First-principles data

We ran LDA on rhombohedral Ga3Al2P5 (R3m, rhombohedral) and found that its calculated band-gap energy is 1.43 eV.
We ran PBEsol0 on cubic LiH (Fm-3m, cubic) and found that its calculated band-gap energy is 3.90 eV.